Computed values

Calculations on a (110) slab of Be2Rh3Er in Imma with GGA-PBEsol yield an E_vac − EF of 4.47 eV.
Calculations on a (110) slab of BeFeSi in I4mm (no spin) with r2SCAN meta-GGA yield an E_vac − EF of 4.49 eV.
Calculations on a (010) slab of Rh4Mg4ScLu in Amm2 with r2SCAN meta-GGA yield an E_vac − EF of 3.73 eV.
With r2SCAN meta-GGA, we obtain for a (331) slab of L21 AlFeCo2 an E_vac − EF of 4.49 eV.
Calculations on the (010) surface of Nb4Al in Fmmm with r2SCAN meta-GGA yield an E_vac − EF of 4.42 eV.
Calculations on a (150) slab of NiTaB2 in Cmcm (no spin) with GGA-PBEsol yield an E_vac − EF of 4.65 eV.
With r2SCAN meta-GGA, we obtain for a (101) slab of Zr2Si3 in Pmma an E_vac − EF of 4.14 eV.
With GGA-PBEsol, we obtain for a (221) slab of Nb2FeO3 in P4/mmm an E_vac − EF of 4.43 eV.
With r2SCAN meta-GGA, we obtain for a (101) slab of Al2BeCoTi2 in Cmcm an E_vac − EF of 4.37 eV.
With r2SCAN meta-GGA, we obtain for a (100) slab of Ti2HfN3 in C2/m an E_vac − EF of 2.35 eV.
Calculations on a (112) slab of Zr2HfN3 in I4/mmm with GGA-PBEsol yield an E_vac − EF of 2.43 eV.
With r2SCAN meta-GGA, we obtain for the (110) surface of Ag3CuS3 in P21/m an E_vac − EF of 5.72 eV.
With r2SCAN meta-GGA, we obtain for a (0001) slab of InTiB in P-3m1 an E_vac − EF of 4.16 eV.
Calculations on a (010) slab of GaMn in Pnma with r2SCAN meta-GGA yield an E_vac − EF of 4.31 eV.
Calculations on a (120) slab of NiScEr in Pmc21 (no spin) with r2SCAN meta-GGA yield an E_vac − EF of 3.22 eV.
Calculations on a (100) slab of NbTa3Si2 in Cmmm with r2SCAN meta-GGA yield an E_vac − EF of 4.55 eV.
Calculations on a (101) slab of hafnium digermanide in P4/nmm with r2SCAN meta-GGA yield an E_vac − EF of 4.63 eV.
With r2SCAN meta-GGA, we obtain for a (11-20) slab of Ti2Hf in P6/mmm an E_vac − EF of 4.24 eV.
Calculations on a (001) slab of Pd5GeTe2 in I4/mmm with r2SCAN meta-GGA yield an E_vac − EF of 4.62 eV.
Calculations on the (201) surface of Mg3Zr4N7 in C2/m with r2SCAN meta-GGA yield an E_vac − EF of 1.89 eV.
Calculations on the (112) surface of ScAg3 in I4/mmm with r2SCAN meta-GGA yield an E_vac − EF of 4.11 eV.
With r2SCAN meta-GGA, we obtain for a (001) slab of AgV4Ti in P4/nmm an E_vac − EF of 3.94 eV.
Calculations on a (331) slab of Al2NiFe in Fm-3m with r2SCAN meta-GGA yield an E_vac − EF of 4.48 eV.
With r2SCAN meta-GGA, we obtain for a (10-13) slab of IrRe3 in P63/mmc an E_vac − EF of 4.82 eV.
Calculations on a (20-21) slab of Co3YB2 in P6/mmm with r2SCAN meta-GGA yield an E_vac − EF of 3.73 eV.
With r2SCAN meta-GGA, we obtain for a (11-20) slab of Ir6RuLa12 in R-3 an E_vac − EF of 2.82 eV.
With r2SCAN+rVV10, we obtain for a (0001) slab of PbSc2B3 in P-6m2 an E_vac − EF of 4.47 eV.
Calculations on a (116) slab of Al2Hf in I41/amd with r2SCAN meta-GGA yield an E_vac − EF of 4.41 eV.
Calculations on the (0001) surface of Ni3ReTe8 in P-3m1 with r2SCAN meta-GGA yield an E_vac − EF of 4.64 eV.
As measured, LaNi5 (phase not stated) has a work function of 3.47 eV (1200 to 1450 K, thermionic, at maximum emission current, thermionic emission). Calculations on a (21-31) slab of lanthanum pentanickel in P6/mmm with DFT-LDA yield an E_vac − EF of 4.19 eV.
Calculations on a (010) slab of GaZrSc3Si2Te in Cmcm with r2SCAN+rVV10 yield an E_vac − EF of 3.85 eV.
With r2SCAN meta-GGA, we obtain for the (20-21) surface of AcCo2Al9 in P6/mmm (no spin) an E_vac − EF of 4.22 eV.